1. ordered BaSbAs₀.₅P₁.₅ [#1]: HSE06 (remark: doubtful: it includes the strain energy of another functional's geometry) E_mix (ref. BaSbAs₂ and BaSbP₂, both C2/m) 6.258 meV per atom